Computed values

compound & space group & system & method & remark & surface energy [J/m²] \\
\hline
La2ZnPtO6 & P21/c & (010) surface, 11.4 Å film & DFT (PBEsol) & - & 1.40 \\
MgCdS2 & Pna21 & (100) surface, 3.5 Å film & hybrid DFT (HSE06) & - & 0.36 \\
ScAg$_4$ & I4/m & (110) facet, slab thickness = 13.8 Å & SevenNet-0 (machine-learned potential) & - & 1.05 \\
HfZr$_4$CN$_4$ & Imm2 & (010) facet, slab thickness = 6.8 Å & hybrid DFT (HSE06) & doubtful: it includes the strain energy of another functional's geometry & 1.56 \\
PbCd$_2$ZnSe$_4$ & Cm & (010) facet, slab thickness = 4.2 Å & r2SCAN+SOC & doubtful: it includes the strain energy of another functional's geometry & 0.20 \\
TiIr2Ga & I4/mmm & (100) surface, 6.1 Å film & hybrid DFT (HSE06) & doubtful: it includes the strain energy of another functional's geometry & 2.84 \\
V$_4$Mo$_5$ & C2/m & (110) facet, slab thickness = 11.2 Å & DFT (r2SCAN) & - & 3.24 \\
K$_5$H$_3$F$_2$ & C2/m & (010) facet, slab thickness = 7.7 Å & DFT (LDA) & doubtful: it includes the strain energy of another functional's geometry & 0.41 \\
Ba2NiCu & R3m & (11-20) surface, 6.4 Å film & HISS & doubtful: it includes the strain energy of another functional's geometry & 0.47 \\
Mo$_2$Cr & P-3m1 & (0001) facet, slab thickness = 10.6 Å & SOGGA & - & 3.42 \\
Y$_3$Ag$_2$In & P4/mmm & (101) facet, slab thickness = 6.8 Å & DFT (r2SCAN) & - & 1.20 \\
CaZrP2 & R3m & (11-20) surface, 7.6 Å film & DFT (PBEsol) & - & 1.17 \\
Y2Rh2Zn & C2/c & (100) surface, 9.5 Å film & DFT (PBEsol) & - & 1.48 \\
Hf$_3$Rh$_2$PdAl$_3$ & P-62m & (10-10) facet, slab thickness = 6.2 Å & DFT (PBEsol) & - & 2.29 \\
Ta$_2$NbC$_3$ & Cmcm & (001) facet, slab thickness = 4.4 Å & DFT (r2SCAN) & - & 1.77 \\
Y$_2$InN & Cmcm & (001) facet, slab thickness = 4.8 Å & r2SCAN+D3(BJ) & - & 1.19 \\
Cs$_5$HF$_4$ & I4/m & (110) facet, slab thickness = 20.1 Å & hybrid DFT (HSE06) & - & 0.18 \\
MnFe2Ni2 & P4/mmm & (110) surface, 3.5 Å film & MACE-MPA-0 (machine-learned potential) & - & 2.06 \\
CsReCl6 & R-3 & (11-20) surface, 9.3 Å film & DFT (r2SCAN) & - & 0.06 \\
SrPdGa2 & R-3m & (10-10) surface, 9.9 Å film & SevenNet-0 (machine-learned potential) & - & 0.81 \\
Sc$_5$RhIn$_4$ & P4/mmm & (110) facet, slab thickness = 8.9 Å & hybrid DFT (HSE06) & doubtful: it includes the strain energy of another functional's geometry & 1.18 \\
V$_4$Pt$_5$Au & P4/mmm & (110) facet, slab thickness = 3.8 Å & PET-OMAD-S (machine-learned potential) & - & 2.49 \\
ordered Zr$_{0.5}$Ti$_{0.5}$Ge$_{0.5}$Si$_{1.5}$ & C2 & (100) facet, slab thickness = 8.7 Å & DFT (PBEsol) & - & 1.73 \\
Ti2NbSb & P4/mmm & (110) surface, 7.3 Å film & r2SCAN+SOC & - & 1.46 \\